First-principles data

compound; symmetry; case; theory; mean NN distance [Å]; minimum first-shell distance around I [Å]; first-shell I bond distance (max.) [Å]
CuInPI; I2_12_12_1, #24; (100) plane strained biaxially by +3%, remaining dimensions unchanged; PBEsol; 2.463; 2.838; 3.058